Computed values

We ran DFT (LDA) on tetragonal ordered Mg0.5Zn2.5As2 (space group P-42m) (remark: doubtful) and found that its density of states within about 0.2 eV of the Fermi energy is 0.184 states/eV per atom.
We ran DFT-PBEsol on orthorhombic ordered NbAs0.5P0.5 (space group Imm2) (+1% (001) biaxial strain) (remark: doubtful) and found that its density of states within about 0.2 eV of the Fermi energy is 0.181 states/eV per atom.